Computed values

| Compound | Space group | System | Functional | Remark | Surface formation energy [J/m^2] |
|---|---|---|---|---|---|
| AlCo3 (11-20) | P-6m2 | thickness t = 3.8 Å | PET-OMat-S (machine-learned potential) | - | 2.1 |
| Al3RhLa3Ge2 (10-10) | P-62m | thickness t = 12.5 Å | r2SCAN | - | 1.0 |
| IrRuBaAs2 (100) | I-4m2 | thickness t = 4.1 Å | HISS | doubtful: it includes the strain energy of another functional's geometry | 1.3 |
| Mg3Zr4 | P63/m | (0001) surface, 9.9 Å film | mBEEF | doubtful: it includes the strain energy of another functional's geometry | 1.2 |